stepped H-covered Si(001)-(2×1) with SB steps of the rebonded type, reaction SiHCl3(g) + H* → SiHCl2* + HCl(g) (exchange with a surface group; the two bonds swap partners) at a surface Si atom that is rebonded to a step, 4.73 nm² cell / ωB97M-V//r²SCAN+rVV10 with a CCSD(T) cluster correction (remark: not checked against measurements) / adsorption energy before reaction (negative if bound) -0.43 eV / reaction energy (from the separated reactants to the separated products) 0.45 eV / reaction energy (from the separated reactants to the adsorbed products, before desorption) 0.23 eV / desorption energy of the gaseous product 0.22 eV
amorphous SiO2 surface with an OH density of 4.1 nm⁻², etch step (*O)SiF3 + HF(g) → *OH + SiF4(g) (HF breaking the last Si-O back bond; once the site has reacted with 2 HF), at a site where one Si atom starts bonded to F at 1.57, F at 1.57, F at 1.57, O at 1.59 Å, 1.45 nm² cell / ωB97M-V//r²SCAN+rVV10 with a CCSD(T) cluster correction (remark: not checked against measurements; one patch of a glass that a learned potential made; one site of one small amorphous model; the surface is metastable, as it has a lower form) / adsorption energy before reaction (negative if bound) -0.69 eV / reaction energy (from the separated reactants to the separated products) 0.08 eV / reaction energy (from the separated reactants to the adsorbed products, before desorption) -0.28 eV